First-principles data

| Compound | System | Theory | Remark | Initial-state O 1s core-electron binding energy (CEBE) relative to the mean of all O atoms, averaged across the 8 with bonds to 2 Ga and 1 Zn [eV] | Initial-state contribution to the oxygen 1s binding-energy shift, averaged over the 3 atoms bonded to 3 Ga and referenced to the average of all oxygen atoms [eV] | Initial-state O 1s core-electron binding energy (CEBE) relative to the mean of all O atoms, averaged across the 4 with bonds to 1 Ga and 2 Zn [eV] | Initial-state O 1s core-electron binding energy (CEBE) relative to the mean of all O atoms, averaged across the 12 with bonds to 2 In and 1 Ga [eV] | Mean O 1s core-level binding-energy shift for the 7 sites with 2 In, 1 Ga and 1 Zn nearest neighbors (initial state, relative to the mean of all O sites) [eV] | Initial-state O 1s core-electron binding energy (CEBE) relative to the mean of all O atoms, averaged across the 9 with bonds to 2 In and 1 Zn [eV] |
|---|---|---|---|---|---|---|---|---|---|
| low-density amorphous InGaZnO4 (4.75 g/cm³) | 96 O atoms, melt-quench model no. 7, without defects | DFT (r2SCAN) | not checked against measurements; a learned potential made the glass | 0.22 | 0.47 | -0.36 | -0.17 | 0.16 | -0.29 |